First-principles data

monoclinic HfO₂ (#14), Agᵢ, charge +2, spin 1/2, about Ci symmetry, nucleus: Ag with 4 O at 2.07 Å and 2 Hf at 2.59 Å, part of the defect and with the most spin
functional: HSE06 hybrid DFT
spin density integrated over the atom's Voronoi cell: 0.405 electrons
s-projected spin magnetization within the atom's PAW sphere: -0.010 electrons
p contribution to the site's PAW-sphere spin magnetisation: -0.008 electrons
Nd↑ − Nd↓ in the atom's PAW sphere: 0.445 electrons